{"formula": "(01-12) GaF3 at the fivefold site", "case": "reaction Ga(NMe2)* + F* + Ga(NMe2)3(g) → Ga(NMe2)2* + GaF(NMe2)2(g) at a top Ga atom (originally bonded to 5 F), periodic surface cell, 2.01 nm² in area", "xc": "r2SCAN+rVV10", "remark": "not checked against measurements; a state may be metastable; a structure isn't fully relaxed; its electronic state is in doubt", "reaction energy of ligand uptake [eV]": -1.34}
{"formula": "gaseous InCl2(OtBu)", "case": "name: (tert-butoxo)dichloroindium", "xc": "ωB97M-V//ωB97X-D3(BJ)", "In 5s weight in the excess-electron MO of the relaxed anion [%]": 38, "In 5p weight in the excess-electron MO of the relaxed anion [%]": 26, "Cl 3p weight in the excess-electron MO of the relaxed anion [%]": 21, "O 2p weight in the excess-electron MO of the relaxed anion [%]": 6, "proportion of the added electron's orbital lying outside the occupied shells of the free atoms at the optimized anion geometry [%]": 6, "RMS radius of the excess-electron orbital in the relaxed anion [Å]": 2.1}
{"formula": "polar orthorhombic (Pca21) HfO2 with Lu on 3.12% of the cation sites and Nb on 3.12% of the cation sites", "case": "stress-free, one quasi-random Hf30LuNbO64 cell, uniform polarization reversal with oxygen crossing the cation planes, through Pbcm", "xc": "PBEsol", "remark": "not checked against measurements", "ΔEsw (switching barrier) [meV per formula unit]": 164.0, "energy difference between the reversed and initial states at fixed dopant positions [meV per formula unit]": 0.3, "ferroelectric polarization Ps along c, half of the total reversal 2P_s [μC/cm2]": 67.7}
{"formula": "a-InGaZnO4 obtained at a quenching rate of 3 K ps⁻¹", "case": "O atom (neighbours Ga at 1.94 Å (which has 5 O), In at 2.08 Å (5 O), In at 2.20 Å (6 O), In at 2.24 Å (6 O)), melt-quench model no. 4, without defects, 1 eV smearing, energy calibration from the experimental ZnO peak position", "xc": "LAK with a full core hole on r2SCAN geometries", "remark": "not checked against measurements; a learned potential made the glass", "cross section at the 1st of 2 maxima in the O K-edge NEXAFS spectrum [Mb]": 1.05, "σ_peak (O K-edge, 2nd of 2 peaks) [Mb]": 0.84}
{"formula": "m-HfO2", "case": "H–Sr defect pair (H_{i}–Sr_{Hf}), total magnetic moment 1 μB for q = 0 and 0 μB for q = -1", "xc": "r2SCAN", "remark": "one charge is never the lowest (negative U); such energies were too low in their lab check", "photon energy of vertical emission on electron capture at charge 0, if radiative [eV]": 2.90}
{"formula": "gas-phase dissociative electron attachment e⁻ + Rh(Me-amd) → Rh⁻ + Me-amd", "case": "Me-amd: N,N'-dimethylacetamidinato", "xc": "r2SCAN-D4//ωB97X-D3(BJ)", "remark": "not checked against measurements; a ground state's spin is unsure; an atom's spin-orbit lowering may be too small", "Eth (thermochemical, 0 K) [eV]": 1.80}
{"formula": "gaseous Ru(allyl)Cl(CO)2", "case": "name: (allyl)dicarbonylchlororuthenium", "xc": "binary-encounter-Bethe (BEB) theory on Hartree-Fock orbitals with an ωB97M-V threshold", "remark": "not checked against measurements; Hartree-Fock's electronic state may differ from DFT's", "total cross section for ionization by electron impact at 10 eV [Å²]": 0.185, "total cross section for ionization by electron impact at 12 eV [Å²]": 0.884, "total cross section for ionization by electron impact at 15 eV [Å²]": 2.80, "total cross section for ionization by electron impact at 20 eV [Å²]": 6.47, "total cross section for ionization by electron impact at 30 eV [Å²]": 12.7, "total cross section for ionization by electron impact at 50 eV [Å²]": 18.3}
{"formula": "CoSi2", "sg": "Fm-3m", "case": "isolated 0.71 nm thick (100) slab, thickness 5 atomic layers, two Si-terminated surfaces, plus an ordered top-side F adlayer, areal density 7.1 at./nm²", "xc": "r2SCAN", "F height above the topmost atom of the film [Å]": 1.55, "minimum distance between adsorbed F and its nearest Si neighbor [Å]": 1.62}